DFT results

formula, case, method, shortest Ta-Ta distance within the cluster [Å], shortest distance to a surface O atom [Å], net Bader charge on the cluster [e], net Hirshfeld spin moment on the cluster [μB], adhesion energy against the free cluster frozen in this shape (positive if bound) [eV]
3-atom Ta nanocluster on the hydroxylated α-Al2O3(0001) surface carrying 15.3 bridging OH per nm², lowest flat-lying form, r2SCAN+rVV10, 2.40, 2.20, 0.35, 2.3, 2.57